At the r²SCAN+rVV10 level, BaTlF<sub>5</sub> in Pnma, no. 62 shows an atomic volume of 14.5 A^3/atom.

According to PBEsol+DMFT at 600 K with a fixed double counting, La2Fe4Ge3Si in Amm2 (double counting: fixed, bands: pbesol, kelvin: 600) has a proportion of states on the magnetic ions at the poorer edge of the DMFT band gap, defined as 0 if the gap is absent or set by a broad band of 0.00 %.

According to r²SCAN+rVV10, HgP<sub>2</sub> in P-3m1, no. 164 has a formation enthalpy of 0.04 eV/atom.

According to r2SCAN meta-GGA, Sc<sub>7</sub>Si<sub>3</sub> in Pnma, no. 62 has an atomic volume of 21.1 A^3/atom.